{"compound": "cleavage of the Si–O bond in Si(OH)3-OH by OH⁻ in aqueous solution", "system": "6 additional explicit water molecules, 1 M etchant, associative mechanism", "method": "PBE0-D3(BJ)/SMD//B3LYP-D4", "remark": "this method missed its lab check", "Gibbs energy barrier at 25 °C (largest rise from the reactants or any minimum reached first) [kJ/mol]": 62.3, "log10 of the Eyring rate per bond in s⁻¹ (25 °C, 1 mol/L of etchant)": 1.9}
{"compound": "wurtzite GaN", "space_group": "P63mc", "system": "Cd on Ga's site next to Zn on Ga's site, charge 0, spin 1, about C1 symmetry, nucleus: Ga with 4 N at 1.93 to 1.95 Å, 1.93 Å from the atom with the most spin, mean of 2 alike", "method": "DD-PBE0 on HSE06 geometries", "remark": "the sign means little, as η is near 1", "quadrupole coupling eQVzz/h of ⁶⁹Ga [MHz]": -6.16}
{"compound": "Nb", "space_group": "Im-3m", "system": "free-standing 1.54 nm diameter [110] nanowire, 48-atom repeat unit, axial transport at 300 K", "method": "RPBE on rescaled r2SCAN geometries", "remark": "not checked against measurements; functionals differ widely on its moments; its moments gain little, and may vanish with more k-points", "ballistic conductance (Fermi level shifted by -0.2 eV) [G₀]": 14.2, "ballistic conductance (Fermi level shifted by -0.1 eV) [G₀]": 13.7, "ballistic conductance (Fermi level shifted by +0.1 eV) [G₀]": 14.4, "ballistic conductance (Fermi level shifted by +0.2 eV) [G₀]": 11.3}
{"compound": "an extra Cl atom in amorphous Ru37Ta37N26", "system": "in one cell, at the highest saddle of the easiest endless path, with nearby atoms Ru 2.25, Ru 2.26, Ru 2.33, Ru 2.37, Ru 2.44, Ta 2.47 Å away, without zero-point energy", "method": "PBEsol on rescaled r2SCAN geometries", "remark": "not checked against measurements; a site's energy may be too low, if the glass itself settled; a most stable site has a host atom moved to another place, and a lower one may have been missed; an unconverged hop may be higher; for H in metallic glasses such barriers are mostly above the measured ones; a learned potential made the glass", "activation energy of diffusion [eV]": 3.35}
{"compound": "HCl-adsorbed hydroxylated hexagonal La2O3(0001) (6.7 HCl nm⁻², rearranged OH termination)", "system": "reaction HCl(g) → HCl(surface, split or whole), 1.20 nm² surface cell", "method": "r2SCAN+rVV10", "remark": "not checked against measurements; a rebuilt layer, which a real surface needn't reach", "mean reaction energy (from 5.0 per nm² up to this coverage) [eV]": -1.72}
{"compound": "baddeleyite (O2Zr)", "system": "Nb_Zr-Si_Zr pair, charge -1, spin 1, about C1 symmetry, nucleus: Nb with 7 O at 2.15 to 2.30 Å, part of the defect and with the most spin", "method": "DD-PBE0 on HSE06 geometries", "remark": "transition-metal guests' couplings missed their lab check; the orbital term is left out, and may be large", "axial ⁹³Nb hyperfine coupling b (A∥ = a + 2b) [MHz]": 27.2}
{"compound": "amorphous InGaZnO4", "system": "Ga atom (with a share of the trapped electrons; neighbours O at 1.84, 1.91 and 1.91 Å; nearest metal In at 2.64 Å; 1.71 Å from the defect) at an O vacancy with one H 2.2 Å away (charge -1; as H on metal; the missing O was bonded to 1 In, 1 Ga and 1 Zn; the metals nearest to the vacant site are In at 1.6 Å, Ga at 1.7 Å, Zn at 2.5 Å, Zn at 2.7 Å and Ga at 3.7 Å)", "method": "LAK on r2SCAN geometries", "remark": "such values missed their lab check; a learned potential made the glass; metals trap two of the electrons, and in HSE06 such forms are almost never as stable as charge +1", "quadrupole coupling C_Q of ⁷¹Ga [MHz]": -14.2, "field-gradient asymmetry η": 0.62}
{"compound": "SiH3Cl* → SiH2Cl* + H* on TaSi2(10-12), Si-terminated, 7.9 CH3 nm⁻² precoverage", "system": "surface cell area 1.53 nm²", "method": "optB88-vdW//rev-vdW-DF2", "remark": "not checked against measurements; the surface itself rearranges; an adsorbed state may be short-lived; it may split as it lands; the layer has a lower arrangement that the search missed", "reaction energy (each species adsorbed separately) [eV]": -1.03}